When the gas-phase dissociative ionization e⁻ + BH(NMe2)2 → B(NMe2)2⁺ + H + 2 e⁻ is calculated with PBE0-D3(BJ)//ωB97X-D3(BJ) (remark: not checked against measurements), the thermochemical onset at 0 K is 9.32 eV.
We ran r²SCAN ΔSCF on r²SCAN+rVV10 geometries on a Zr atom (bonded to 4 N, and to Ru of the surface) of intact adsorbed Zr(NMe2)4 on bare Ru(0001) (coverage 0.99 per nm²) (remark: not checked against measurements; less sure for a transition metal in a compound) and found that its core-level Zr 3d5/2 binding-energy shift (relative to Zr bonded to 4 N in gaseous Zr(NMe2)4, after adding the adsorbate-free surface's work function) is -0.26 eV, its initial-state part of the Zr 3d5/2 shift (relative to Zr bonded to 4 N in gaseous Zr(NMe2)4, after adding the adsorbate-free surface's work function) is 2.15 eV and its final-state (screening) part of the Zr 3d5/2 shift (relative to Zr bonded to 4 N in gaseous Zr(NMe2)4, after adding the adsorbate-free surface's work function) is -2.41 eV.
We ran r²SCAN ΔSCF on r²SCAN+rVV10 geometries on a Br atom (bonded to Si; one of 2 alike) of intact adsorbed SiBr4 on clean (110)-oriented RuAl surface (coverage 1.00 per nm²) (remark: not checked against measurements; at best metastable, as a reacted form is lower) and found that its Br 3d5/2 initial-state shift vs. Si-bound Br in SiBr$_{4}$(g), adsorbate-free surface work function added is 0.83 eV.
We ran r²SCAN-D4//ωB97X-D3(BJ) on the gas-phase dissociative ionization e⁻ + HfCp2(OMe) → HfCp2 + OCH3⁺ (rearranged) + 2 e⁻ (remark: not checked against measurements; a ground state's spin is unsure) and found that its thermochemical onset at 0 K is 12.31 eV.